First-principles data

## Ir monomer at a close-packed step on W(110)
transition-state theory on r2SCAN+rVV10 results
remark: this method missed its lab check on barriers; the slab's magnetism may be an artefact
hopping rate per path for step descent at 25 °C: 2.5e-10 s⁻¹
hopping rate per path for step descent at 100 °C: 5.6e-06 s⁻¹
hopping rate per path for step descent at 250 °C: 0.51 s⁻¹
hopping rate per path for step descent at 400 °C: 280 s⁻¹

## Rh/Rh(111), single adatom at a B-type step with alternating Rh and In edge atoms
transition-state theory on PBEsol results
remark: the same calculation in r2SCAN+rVV10 missed its lab check on barriers; the adatom is metastable, as it's lower once it enters or rearranges the surface; the added element's arrangement is assumed
hopping rate per path for step descent at 25 °C: 3e-06 s⁻¹
hopping rate per path for step descent at 100 °C: 0.011 s⁻¹
hopping rate per path for step descent at 250 °C: 130 s⁻¹
hopping rate per path for step descent at 400 °C: 24000 s⁻¹

## a single Cu adatom at an A step (with a square microfacet), with Si in every second site of its edge, of Cu(111)
transition-state theory on RPBE with r2SCAN+rVV10's prefactor results
remark: the same calculation in r2SCAN+rVV10 missed its lab check on barriers; the added element's arrangement is assumed
hopping rate per path for step descent at 25 °C: 4e+09 s⁻¹
hopping rate per path for step descent at 100 °C: 1.4e+10 s⁻¹
hopping rate per path for step descent at 250 °C: 5.9e+10 s⁻¹

## Cu/Ru(0001) (single adatom, B step, triangular microfacet)
transition-state theory on PBEsol results
remark: the same calculation in r2SCAN+rVV10 missed its lab check on barriers
hopping rate per path for step descent at 25 °C: 210 s⁻¹
hopping rate per path for step descent at 100 °C: 21000 s⁻¹
hopping rate per path for step descent at 250 °C: 4e+06 s⁻¹
hopping rate per path for step descent at 400 °C: 7.3e+07 s⁻¹

## Rh monomer at a close-packed step on Mo(110)
transition-state theory on RPBE with r2SCAN+rVV10's prefactor results
remark: the same calculation in r2SCAN+rVV10 missed its lab check on barriers
hopping rate per path for step descent at 25 °C: 3.7e-05 s⁻¹
hopping rate per path for step descent at 100 °C: 0.084 s⁻¹
hopping rate per path for step descent at 250 °C: 560 s⁻¹
hopping rate per path for step descent at 400 °C: 74000 s⁻¹

## isolated Ir adatom at an Mn-alloyed A-type step edge on Ir(111) (Mn in alternate edge sites)
transition-state theory on RPBE with PBEsol's prefactor results
remark: the same calculation in r2SCAN+rVV10 missed its lab check on barriers; the adatom is metastable, as it's lower once it enters or rearranges the surface; the added element's arrangement is assumed
hopping rate per path for step descent at 25 °C: 0.029 s⁻¹
hopping rate per path for step descent at 100 °C: 18 s⁻¹
hopping rate per path for step descent at 250 °C: 28000 s⁻¹
hopping rate per path for step descent at 400 °C: 1.6e+06 s⁻¹

## Au monomer at a B step, the kind with triangular microfacets, on Au(111)
transition-state theory on r2SCAN+rVV10 results
remark: this method missed its lab check on barriers
hopping rate per path for step descent at 25 °C: 8.4e+06 s⁻¹
hopping rate per path for step descent at 100 °C: 9.5e+07 s⁻¹
hopping rate per path for step descent at 250 °C: 1.5e+09 s⁻¹
hopping rate per path for step descent at 400 °C: 7e+09 s⁻¹

## Cu monomer at a close-packed step on Al(100)
transition-state theory on r2SCAN+rVV10 results
remark: this method missed its lab check on barriers
hopping rate per path for step descent at 25 °C: 1.8e-08 s⁻¹
hopping rate per path for step descent at 100 °C: 0.00023 s⁻¹
hopping rate per path for step descent at 250 °C: 11 s⁻¹
hopping rate per path for step descent at 400 °C: 4400 s⁻¹

## a single W adatom at a B step (with a triangular microfacet) of Pt(111)
transition-state theory on r2SCAN+rVV10 with PBEsol's prefactor results
remark: this method missed its lab check on barriers; the adatom is metastable, as it's lower once it enters or rearranges the surface; the slab's magnetism may be an artefact
hopping rate per path for step descent at 25 °C: 7.2e-08 s⁻¹
hopping rate per path for step descent at 100 °C: 0.00068 s⁻¹
hopping rate per path for step descent at 250 °C: 23 s⁻¹
hopping rate per path for step descent at 400 °C: 7600 s⁻¹

## Cu/Co(0001) (single adatom, B step, triangular microfacet)
transition-state theory on r2SCAN+rVV10 with RPBE's prefactor results
remark: this method missed its lab check on barriers
hopping rate per path for step descent at 25 °C: 3200 s⁻¹
hopping rate per path for step descent at 100 °C: 180000 s⁻¹
hopping rate per path for step descent at 250 °C: 1.8e+07 s⁻¹
hopping rate per path for step descent at 400 °C: 2.2e+08 s⁻¹